Computed values

Compound, System, Functional, Remark, Result
gas-phase unimolecular decomposition of the RuCl₂(CO)₄ cation to the RuCl₂(CO)₃ cation and neutral CO, -, ωB97M-V//ωB97X-D3(BJ), not checked against measurements, dissociation energy at 0 K 1.32 eV
the aqueous cleavage of the Si-O bond of Si(OSiH3)F2-OSiH3 (a cluster model of SiO2) by HO2⁻ (keeping its O-O bond), "3 further explicit waters, etchant at 1 mol/L, an alternative to the lowest path found, associative path", ωB97M-V/C-PCM//B3LYP-D4, "this method missed its lab check; rough, as a constrained structure stands in for a saddle", Gibbs energy barrier at 25 °C (largest rise from the reactants or any minimum reached first) 78.6 kJ/mol